Calculations on CoFe2 (P-3m1) (+2.4% (0001) biaxial strain, out-of-plane dimension fixed) with MACE-MPA-0 (machine-learned potential) yield an energy relative to the unstrained cell of 20.24 meV/atom and a mean in-plane stress, positive in tension of 10.91 GPa.
With MACE-MPA-0 (machine-learned potential), we obtain for Al6NiPtTi4 (Imm2) ((001)-plane biaxial strain: +1%) an energy relative to the unstrained cell of 1.523 meV/atom and a mean in-plane stress, positive in tension of 1.562 GPa.
Calculations on tetragonal IrTi (-0.8% [001] uniaxial strain) with TPSS (remark: doubtful) yield an energy relative to the unstrained cell of 1.121 meV/atom.
With PET-OMat-S (machine-learned potential), we obtain for GaCo2Ge (Fm-3m) (+1.5% [111] uniaxial strain) an energy relative to the unstrained cell of 1.082 meV/atom and a uniaxial stress, positive in tension of 1.806 GPa.
Calculations on PdLa4O7 (C2/m) (-3% [100] uniaxial strain) with MACE-MPA-0+D3(BJ) (machine-learned potential) yield an energy relative to the unstrained cell of 6.467 meV/atom and a uniaxial stress, positive in tension of -4.466 GPa.
With GGA-PBEsol, we obtain for Sr2ZrPt3Sb4 (P-4m2) (+2.4% biaxial strain in the (001) plane) (remark: doubtful) an energy relative to the unstrained cell of 8.009 meV/atom.
Calculations on CuPd2CaSrGe3 (P1) (+1% [001] uniaxial strain) with MACE-MPA-0 (machine-learned potential) yield an energy relative to the unstrained cell of 0.476 meV/atom and a uniaxial stress, positive in tension of 0.733 GPa.
With rev-vdW-DF2, we obtain for Ge4SeTe3 (Pmc21) (+3% biaxial strain in the (001) plane) an energy relative to the unstrained cell of 14.55 meV/atom and a mean in-plane stress, positive in tension of 2.663 GPa.
With HSEsol, we obtain for Cu2Sr2O5 (Pbam) (-2.4% [100] uniaxial strain) an energy relative to the unstrained cell of 3.237 meV/atom and a uniaxial stress, positive in tension of -3.684 GPa.
Calculations on In2Al3PAs4 (Imm2) (+1% biaxial strain in the (001) plane) with MACE-MPA-0+D3(BJ) (machine-learned potential) yield an energy relative to the unstrained cell of 1.147 meV/atom and a mean in-plane stress, positive in tension of 0.746 GPa.
With MACE-MPA-0 (machine-learned potential), we obtain for CoMn (Pm-3m) (ε = +4.5% along [001], all other strain components zero) an energy relative to the unstrained cell of 18.20 meV/atom and a uniaxial stress, positive in tension of 10.32 GPa.
Calculations on WLa2O6 (Pmn2_1) ((001)-plane biaxial strain: -1.5%) with GGA-PBEsol yield an energy relative to the unstrained cell of 4.407 meV/atom and a mean in-plane stress, positive in tension of -3.199 GPa.